HISS gives indium vacancy (V_In) in the vicinity of the Al2O3/In0.5Ga0.5As(110) interface (d = 2.6 Å from interface 2 into In0.5Ga0.5As, bottom (110) face of In0.5Ga0.5As facing Al2O3, 4-fold As coordination) (remark: one site in one model; shallow levels aren't counted; includes a wider rearrangement of the stack; the defect moves or rebonds away from this site) a stable charge from the valence band maximum to the conduction band minimum of In0.5Ga0.5As of -1 e.